According to PW91, a two-dimensional structure of platinum(IV) selenide (-1.2% uniaxial strain in its plane, at right angles to a shortest lattice vector) (remark: doubtful: the k-points may have missed a band edge, or a crossing of bands) has a conduction-band effective mass of 0.28 m_e.
At the LAK level, Hf<sub>2</sub>Ba<sub>2</sub>N<sub>3</sub>Cl<sub>3</sub> (P-4m2, no. 115) shows a conduction-band effective mass of 0.48 m_e.
According to PBEsol+D3(BJ), LaSO (Cmce) has a conduction-band effective mass of 0.63 m_e.
At the r²SCAN+D3(BJ) level, InGa2P2As (P3m1) shows a conduction-band effective mass of 0.10 m_e.
According to DFT (PBEsol), ZnHgS<sub>2</sub> (P3m1, no. 156) (remark: doubtful: the gap is so narrow that the bands may be inverted) has a conduction-band effective mass of 0.05 m_e.
According to optB88-vdW, scheelite-type NaO4I (I41/a) (+3% biaxial strain in the (001) plane, other dimensions held) has a conduction-band effective mass of 0.55 m_e.
According to r2SCAN meta-GGA, LiAgCl2 (R-3m) (-1% uniaxial strain along [0001]) has a conduction-band effective mass of 0.41 m_e.
According to r2SCAN meta-GGA, Cu2InGaO4 (C2/m) (+1% uniaxial strain along [001]) has a conduction-band effective mass of 0.48 m_e.
At the revTPSS level, GaIn<sub>3</sub>S<sub>6</sub> (R3, no. 146) (+1.5% biaxial strain in the (0001) plane) shows a conduction-band effective mass of 0.07 m_e.
According to DFT-LDA, NbTaN<sub>2</sub> (Imm2, no. 44) has a conduction-band effective mass of 0.45 m_e.
At the DFT (PBE) level, cubic perovskite caesium calcium fluoride (+1% biaxial strain in the (001) plane) shows a conduction-band effective mass of 0.46 m_e.
According to DFT-LDA, tungstia (Cmcm, no. 63) (remark: doubtful) has a conduction-band effective mass of 0.26 m_e. As measured, WO3 (P21/c) has an electron mass of 0.9 m_e (298 K, approximate value).
According to WC, Ba<sub>2</sub>S<sub>3</sub> (I4<sub>1</sub>md, no. 109) has a conduction-band effective mass of 0.64 m_e.
According to PBE+D3(BJ), CdZrO2Br2 (P4mm) (at 4 GPa) has a conduction-band effective mass of 0.36 m_e.
At the WC level, Ba3ZrTi2O9 (Amm2) (+3% biaxial strain in the (100) plane, other dimensions held) shows a conduction-band effective mass of 0.92 m_e.
According to DFT (PBE), CdBi<sub>2</sub>S<sub>4</sub> (I-42d, no. 122) has a conduction-band effective mass of 0.23 m_e.